{"compound": "CaCo2BP", "space_group": "I4mm, No. 107", "system": "palladium replacing cobalt (Pd_{Co}), 1 in 10", "method": "AM05", "remark": "doubtful: it includes the strain energy of another functional's geometry", "substitution energy [eV]": 0.7}
{"compound": "Y8SbB18", "space_group": "R3m, No. 160", "system": "middle pair", "method": "PBEsol", "remark": "doubtful", "interaction energy of the pair (negative for attraction) [eV]": 0.613}
{"compound": "Mg4Bi3", "space_group": "I-43d, No. 220", "system": "neutral antisite magnesium on the bismuth sublattice (Mg_{Bi}), 28-atom cell, Bi-rich", "method": "r²SCAN+SOC", "formation energy [eV]": 1.5}
{"compound": "Mn3In2Al", "space_group": "P2/m, No. 10", "method": "PBEsol+DMFT", "largest lasting moment of a d shell in the paramagnet [μB]": 3.322, "largest instantaneous moment of a d shell [μB]": 3.506}
{"compound": "Mg3ZnSi4N8", "space_group": "C2, No. 5", "method": "PET-OMat-S+D3(BJ) (machine-learned potential)", "transverse speed of sound in a polycrystal [km/s]": 5.399, "elastic Debye temperature [K]": 816.3}
{"compound": "SrPd2Al", "space_group": "Pmmn, No. 59", "method": "r2SCAN", "lattice constant a [Å]": 4.299, "lattice constant b [Å]": 6.922, "lattice constant c [Å]": 5.957, "density [g/cm³]": 6.135, "mean distance to the nearest neighbour [Å]": 2.722, "shortest distance between two atoms [Å]": 2.547}
{"compound": "Li3Ba2TaN4", "space_group": "C2/c, No. 15", "system": "(001) surface, 19.2 Å film", "method": "HSE06", "theoretical smallest direct gap [eV]": 2.357}
{"compound": "Cd6SnSi5P9As3", "space_group": "P1, No. 1", "system": "close pair", "method": "PBEsol", "interaction energy of the pair (negative for attraction) [eV]": 0.030}
{"compound": "Nb4Ru", "space_group": "P-1, No. 2", "system": "neutral niobium vacancy (V_{Nb}) (next to 12 Nb and 2 Ru), 35-atom cell", "method": "r2SCAN", "mean outward shift of the defect site's first shell of neighbours [Å]": -0.033, "largest shift of a host atom [Å]": 0.179}
{"compound": "V4N2PAs", "space_group": "P-6m2", "system": "O substituting for N, 1 in 8", "method": "PBEsol", "density of states within about 0.4 eV of the Fermi level [states/eV per atom]": 0.748}
{"compound": "Zr4PdAg", "space_group": "P4/mmm", "system": "neutral Zr vacancy (13-fold site), 24-atom cell, from the pure elements", "method": "SCAN+rVV10", "remark": "doubtful: it includes the strain energy of another functional's geometry", "formation energy [eV]": 3.4}
{"compound": "TiTa4W5", "space_group": "P4/mmm, No. 123", "method": "PBEsol", "density of states within about 0.2 eV of the Fermi level [states/eV per atom]": 0.885}
{"compound": "TiNb3Ga2", "space_group": "Cmmm, No. 65", "method": "vdW-DF2", "density of states within about 0.2 eV of the Fermi level [states/eV per atom]": 0.772}
{"compound": "T′-phase lanthanum cuprate", "system": "rhenium replacing copper (Re_{Cu}), 1 in 5", "method": "r2SCAN", "remark": "doubtful: the run may have ended in a false, metastable or unconverged electronic or spin state", "density of states within about 0.4 eV of the Fermi level [states/eV per atom]": 0.157, "spin polarisation near the Fermi level [%]": 50.99}
{"compound": "LiLuS2", "space_group": "I41/amd, No. 141", "system": "(101) surface, 9.5 Å film", "method": "N12", "remark": "doubtful: it includes the strain energy of another functional's geometry", "surface energy [J/m²]": 0.4}
{"compound": "BiInMn2O6", "space_group": "R3, No. 146", "system": "arsenic replacing bismuth (As_{Bi}), 1 in 4", "method": "r²SCAN+rVV10", "substitution energy [eV]": 1.5}
{"compound": "SrTlSCl", "space_group": "R3m, No. 160", "system": "selenium replacing sulfur (Se_{S}), 1 in 7", "method": "HSE06", "theoretical widest gap near the Fermi level [eV]": 3.607, "theoretical gap between filled and empty levels [eV]": 3.607}
{"compound": "Ga5AlAs2Sb4", "space_group": "Pmm2", "method": "HSE06", "theoretical widest gap near the Fermi level [eV]": 0.932, "theoretical gap between filled and empty levels [eV]": 0.932}
{"compound": "ScRhCu2", "space_group": "I4/mmm, No. 139", "system": "(100) surface, 3.7 Å film", "method": "HSE06", "density of states within about 0.2 eV of the Fermi level [states/eV per atom]": 0.256}
{"compound": "tetragonal zircon bismuth vanadate", "system": "platinum replacing vanadium (Pt_{V}), 1 in 6", "method": "HSE06", "theoretical gap between filled and empty levels [eV]": 1.011, "net spin moment of the cell [μB]": 1, "largest spin moment on one atom [μB]": 0.312}
{"compound": "Bi2Si3O9", "space_group": "P63/m, No. 176", "system": "zinc replacing bismuth (Zn_{Bi}), 1 in 4", "method": "PBEsol", "substitution energy [eV]": 2.6}
{"compound": "Ti8Si2C3N3", "space_group": "P-3m1", "method": "r2SCAN", "formation energy [eV per atom]": -1.3}
{"compound": "double perovskite In2MnNiO6", "system": "(010) surface, 10.6 Å film", "method": "HSE06", "surface energy [J/m²]": 1.4}
{"compound": "MgSc3N", "space_group": "P1, No. 1", "system": "sulfur replacing nitrogen (S_{N}) (site 2 of 2), 1 in 6", "method": "PBEsol", "density of states within about 0.4 eV of the Fermi level [states/eV per atom]": 0.960}
{"compound": "MgAu6Ag", "space_group": "P-6m2, No. 187", "method": "r2SCAN", "density of states within about 0.4 eV of the Fermi level [states/eV per atom]": 0.287}
{"compound": "Pb2SeTe", "space_group": "P4/nmm", "system": "neutral Te-on-Se antisite, 32-atom cell, from the pure elements", "method": "LDA", "formation energy [eV]": 0.2}
{"compound": "MgHgZn4Te6", "space_group": "Cm, No. 8", "system": "neutral copper interstitial (Cu_{i}), 36-atom cell", "method": "HSE06", "theoretical widest gap near the Fermi level [eV]": 1.452, "theoretical gap between filled and empty levels [eV]": 0.000}
{"compound": "V2Pt3", "space_group": "I4/mmm, No. 139", "system": "(110) surface, 5.7 Å film", "method": "r2SCAN", "density of states within about 0.2 eV of the Fermi level [states/eV per atom]": 1.098}
{"compound": "Sc3AsTe3", "space_group": "P21/m, No. 11", "method": "PBEsol", "remark": "without LO-TO splitting", "highest zone-center phonon [cm⁻¹]": 264}
{"compound": "NbWMn4", "space_group": "P-3m1, No. 164", "system": "(10-10) surface, 12.2 Å film", "method": "r2SCAN", "remark": "doubtful: it includes the strain energy of another functional's geometry", "surface energy [J/m²]": 3.4}
{"compound": "Hf2NbPd9", "space_group": "P4/mmm, No. 123", "system": "zirconium replacing hafnium (Zr_{Hf}), 1 in 4", "method": "r²SCAN+rVV10", "substitution energy [eV]": 0.2}
{"compound": "Ga2SnTe", "space_group": "I-42d", "system": "(110) surface, 10.9 Å film", "method": "HISS+SOC", "theoretical smallest direct gap [eV]": 1.113}